DFT results

cubic Cu3N, p-type carriers by HSE06 + SOC -> Seebeck coefficient α for a doping density of 1e+18/cm³ at 600 K 588 μV K⁻¹, Seebeck coefficient α for a doping density of 1e+19/cm³ at 600 K 401 μV K⁻¹, Seebeck coefficient α for a doping density of 1e+20/cm³ at 600 K 243 μV K⁻¹, Seebeck coefficient α for a doping density of 1e+21/cm³ at 600 K 106 μV K⁻¹
rhombohedral SrZrN2 (space group R-3m, rhombohedral), conduction-band electrons by HSE06 + SOC -> Seebeck coefficient α for a doping density of 1e+18/cm³ at 900 K -606 μV K⁻¹, Seebeck coefficient α for a doping density of 1e+19/cm³ at 900 K -412 μV K⁻¹, Seebeck coefficient α for a doping density of 1e+20/cm³ at 900 K -221 μV K⁻¹, Seebeck coefficient α for a doping density of 1e+21/cm³ at 900 K -76 μV K⁻¹